First-principles data

Crystal	Space group	Case	Method	Remark	Result
PtZn2Ga	P63/mmc	(10-12) surface, ending in PtZn over Zn2Ga2	DFT-r2SCAN	-	work function 4.45 eV
DyPS4	I41/acd	(213) surface, ending in S (out of PS) over 2 S, S, 2 S, 2 Dy, P (out of PS) and P3S3, from the bulk band edges	DFT-HSE06	4f levels left out	electron affinity 3.94 eV